Computed values

According to r²SCAN ΔSCF on r²SCAN+rVV10 geometries, an N atom (bonded to 2 C and Hf, and to Ru of the surface; one of 2 alike) of intact adsorbed Hf(NMe2)4 on Ru(0001), with a quarter layer of O in hcp hollows (2×2) (coverage 0.99 per nm²) (remark: not checked against measurements) has a N 1s XPS chemical shift vs. N bonded to 2 C and Hf in tetrakis(dimethylamido)hafnium vapor with the work function of the adsorbate-free surface added of -0.18 eV, an initial-state contribution to the N 1s core-level shift relative to N bonded to 2 C and Hf in gas-phase Hf(NMe2)4, with the work function of the adsorbate-free surface added of 2.23 eV and a final-state (screening) part of the N 1s shift (relative to N bonded to 2 C and Hf in gaseous Hf(NMe2)4, after adding the adsorbate-free surface's work function) of -2.41 eV. At the PBEsol ΔSCF on r²SCAN geometries level, Se on N's site in wurtzite AlN (P63mc) (charge +1, atom: N with 5 Al at 1.92 to 2.48 Å, 4.8 Å from the defect) (remark: such values missed their lab check) shows an EB(N 1s) − EB(N 1s, perfect crystal) of 0.70 eV. At the HSE06 ΔSCF level, an N atom (bonded to 1 H at 1.01 Å and 2 Si at 1.72 to 1.74 Å; 3.6 Å into the amorphous Si3N4 from the interface) in a stack of SiO2 on Si3N4 (model 2) (remark: atoms' shifts narrowly missed their lab check; one small model of the interface) shows a nitrogen 1s binding energy minus its average over the interior of the amorphous Si3N4 layer of 0.23 eV. At the r²SCAN ΔSCF on r²SCAN+rVV10 geometries level, an N atom (in C2H7N, which has no bond to the surface; bonded to H and 2 C; donating an H bond to O) of reacted Zr(NMe2)4 (split into C6H18N3Zr (on Hf and O) and C2H7N (with H from the slab, with no bond to the surface)) on hydroxylated monoclinic HfO2(-111), with 2.3 terminal OH and 2.3 bridging OH per nm² (coverage 0.76 per nm²) (remark: not checked against measurements; other products may be lower) shows a core-level shift (CLS) of N 1s relative to N with 2 C and one Zr as bonded neighbours in the isolated Zr(NMe2)4 molecule of 0.97 eV, an initial-state component of the N 1s chemical shift with respect to nitrogen bonded to 2 C and one Zr in gaseous tetrakis(dimethylamino)zirconium of 1.00 eV and a final-state (screening) part of the N 1s shift (relative to N bonded to 2 C and Zr in gaseous Zr(NMe2)4) of -0.03 eV. At the RPBE ΔSCF on r²SCAN+rVV10 geometries level, an N atom (bonded to 2 C and Si, and to Al of the surface; one of 2 alike) of intact adsorbed SiMe2(NMe2)2 on clean NiAl(110) slab (coverage 1.08 per nm²) (remark: not checked against measurements; the hole is probably overscreened in this small cell) shows a N 1s core-level shift relative to N bonded to 2 C and Si in gas-phase SiMe2(NMe2)2 after adding the work function of the adsorbate-free surface of 0.87 eV. According to HSE06 ΔSCF on r²SCAN geometries, phosphorus substituting for nitrogen paired with a nitrogen interstitial (P_{N}–N_{i}) in GaN (charge -1, atom: N with 1 P at 1.69 Å and 3 Ga at 1.83 to 2.08 Å, part of the defect) (remark: such values missed their lab check) has an EB(N 1s) − EB(N 1s, perfect crystal) of -1.70 eV. At the HSE06 ΔSCF on r²SCAN+rVV10 geometries level, an N atom (in C9H17HfN2; bonded to 2 C and Hf, and to Si of the surface) of the adsorbed product of the step HfCp(NMe2)3 → Hf(C5H5)(NMe2)2* + NMe2* on clean Si(100)-p(2×2) with buckled dimers (coverage 0.85 per nm²) (remark: not checked against measurements; the product may have lower forms) shows a N 1s CLS (reference: N bonded to 2 C and 1 Hf in CpHf(NMe2)3 gas) of 1.53 eV. According to r²SCAN ΔSCF on r²SCAN+rVV10 geometries, an N atom (in C4H12N2Si; bonded to 2 C and Si) of reacted SiH2(NMe2)2 (split into C4H12N2Si (on Al and Ru) and 2 × H (on Ru)) on bare RuAl(110) (coverage 1.00 per nm²) (remark: not checked against measurements; other products may be lower) has a core-level N 1s binding-energy shift (relative to N bonded to 2 C and Si in gaseous SiH2(NMe2)2, after adding the adsorbate-free surface's work function) of -1.03 eV, an initial-state part of the N 1s shift (relative to N bonded to 2 C and Si in gaseous SiH2(NMe2)2, after adding the adsorbate-free surface's work function) of 1.19 eV and a final-state (screening) part of the N 1s shift (relative to N bonded to 2 C and Si in gaseous SiH2(NMe2)2, after adding the adsorbate-free surface's work function) of -2.22 eV.